vacant O site in a stack of non-crystalline Al2O3 between Pt(111) contacts, 2.2 Å from the terminating plane of the electrode at interface 2, local bonding 2 Al + 1 Pt, density per area 9.9×10¹³ cm⁻²
functional: LAK
remark: one site in one model; run without spin; not checked against measurements
defect formation energy at the electrode Fermi level, referenced to O2 molecules: 3.74 eV
E_scav(O), this site → interstitial in the electrode interior (negative = exothermic): 4.63 eV
interface segregation energy of O from this site, nearer interface (negative if favourable): 2.54 eV

interstitial N atom in a stack of orthorhombic Hf0.5Zr0.5O2 sandwiched between W(001) electrodes, 1.5 Å from the terminating plane of the electrode at interface 1, density per area 7.5×10¹³ cm⁻²
functional: DFT (PBEsol)
remark: one site in one model; not checked against measurements
defect formation energy at the electrode Fermi level, referenced to N2 molecules: -2.57 eV

N_i in an m-HfO2(010) stack with Mo(110) electrodes on both sides, 1.4 Å from the terminating plane of the electrode at interface 1, density per area 9.4×10¹³ cm⁻²
functional: LAK
remark: one site in one model; not checked against measurements
defect formation energy at the electrode Fermi level, referenced to N2 molecules: -2.62 eV

F_N substitutional defect in the TiN(001)/m-HfO2(010)/TiN(001) heterostructure, at interface 1 in the electrode's terminating plane, bound to 5 Ti, defect density 9.4×10¹³ per cm²
functional: HSE06 hybrid DFT
remark: one site in one model; not checked against measurements
formation energy with EF at the electrode Fermi level, relative to F2 and N2 molecules: -1.30 eV

an O vacancy in a stack of amorphous HfO2 between Pt(111) electrodes, 2.1 Å from the electrode's outer plane at interface 1, at a site bonded to 2 Hf + 1 Pt, 9.9×10¹³ per cm²
functional: LAK
remark: one site in one model; includes a wider rearrangement of the stack; run without spin; not checked against measurements
defect formation energy at the electrode Fermi level, referenced to O2 molecules: 2.11 eV
E_scav(O), this site → interstitial in the electrode interior (negative = exothermic): 3.08 eV

interstitial F in a stack of orthorhombic Hf0.5Zr0.5O2 between TiN(111) electrodes with 5.6 more O per nm², 2.1 Å from the terminating plane of the electrode at interface 2, density per area 6.3×10¹³ cm⁻²
functional: DFT (PBEsol)
remark: one site in one model; not checked against measurements
defect formation energy at the electrode Fermi level, referenced to F2 molecules: -3.73 eV

Si-for-Al substitution in the TiN(001)/a-Al2O3/TiN(001) stack, 3.0 Å from the outermost electrode plane at interface 1, site bonded to 4 O, 8.6×10¹³ cm⁻²
functional: DFT (PBEsol)
remark: one site in one model; includes a wider rearrangement of the stack; not checked against measurements
formation energy at the electrode's Fermi level (against Si and fcc Al): 2.19 eV

F substituting for O in a stack of amorphous SiO2 sandwiched between TiN(001) electrodes, with 1.7 nm⁻² of excess O, 2.0 Å from the terminating plane of the electrode at interface 1, local bonding 2 Si + 1 Ti, density per area 8.6×10¹³ cm⁻²
functional: HSE06 hybrid DFT
remark: one site in one model; not checked against measurements
formation energy with EF at the electrode Fermi level, relative to F2 and O2 molecules: 0.78 eV